DFT results

Within MS0, a (101)-oriented Ca5Mg4Al surface in P4/mmm (film 7.6 angstroms in thickness) (remark: doubtful) is found to have a density of states within about 0.2 eV of the Fermi energy of 0.793 states/eV per atom.

Within DFT-HSE06, a (110)-oriented Li2PtAl surface in F-43m (film 12.7 angstroms in thickness) is found to have a density of states within about 0.2 eV of the Fermi energy of 0.327 states/eV per atom.

a (11-20)-oriented BaAu3Si surface in R3m (film 10.1 angstroms in thickness) was studied in DFT-HSE06 (remark: doubtful: the cells may differ in a second way, such as a distortion that only some of them made, so their differences needn't come from the stated change), where its density of states within about 0.2 eV of the Fermi energy equals 0.481 states/eV per atom.

Within DFT-r2SCAN, TaAu5 in C2/m is found to have a density of states within about 0.2 eV of the Fermi energy of 0.426 states/eV per atom.

BaPt2Al2 in P4/nmm was studied in DFT-r2SCAN, where its density of states within about 0.2 eV of the Fermi energy equals 0.539 states/eV per atom.

Within r2SCAN+SOC, a (100)-oriented LaRhPF surface in P4/nmm (film 3.9 angstroms in thickness) is found to have a density of states within about 0.2 eV of the Fermi energy of 0.382 states/eV per atom.

Within DFT-PBEsol, a (10-10)-oriented CrIr5 surface in P-62m (film 8.1 angstroms in thickness) is found to have a density of states within about 0.2 eV of the Fermi energy of 1.404 states/eV per atom, a spin polarization ratio near the Fermi energy of 5.63 % and a maximum site-projected spin moment of 0.779 Bohr magnetons.

The (110) surface of IrAu8 in I4/mmm (18.2 Å film) was studied in DFT (LDA), where its density of states within about 0.2 eV of the Fermi energy equals 0.573 states/eV per atom.

Within MS-PBEl, a (010)-oriented Ca2Pd2Bi surface in C2/c (film 11.3 angstroms in thickness) is found to have a density of states within about 0.2 eV of the Fermi energy of 0.423 states/eV per atom.

Within DFT (LDA), a (11-20)-oriented Ti2V2CN3 surface in R-3m (film 5.9 angstroms in thickness) is found to have a density of states within about 0.2 eV of the Fermi energy of 0.513 states/eV per atom.

Within HSEsol, a (110)-oriented MgAgBi surface in F-43m (film 21.1 angstroms in thickness) is found to have a density of states within about 0.2 eV of the Fermi energy of 0.133 states/eV per atom.

Within DFT-HSE06, a (001)-oriented Mg5Pt6Al surface in Immm (film 12.4 angstroms in thickness) is found to have a density of states within about 0.2 eV of the Fermi energy of 0.346 states/eV per atom.

Within DFT-PBEsol, the (11-20) surface of Au3Ag2In in P-6m2 (7.4 Å film) is found to have a density of states within about 0.2 eV of the Fermi energy of 0.339 states/eV per atom.

a (101)-oriented Mg2Pt4Pd2B surface in I4/mmm (film 4.6 angstroms in thickness) was studied in DFT-HSE06, where its density of states within about 0.2 eV of the Fermi energy equals 0.495 states/eV per atom.

a (100)-oriented Co4Ni surface in C2/m (film 7.1 angstroms in thickness) was studied in vdW-DF2, where its density of states within about 0.2 eV of the Fermi energy equals 1.099 states/eV per atom, its spin polarization ratio near the Fermi energy equals -73.76 % and its maximum site-projected spin moment equals 1.840 Bohr magnetons.

Within MS0, Ta3Cr in P4/mmm is found to have a density of states within about 0.2 eV of the Fermi energy of 1.159 states/eV per atom and a mean Fermi velocity ⟨v_F⟩ of 4.402 10⁵ m/s.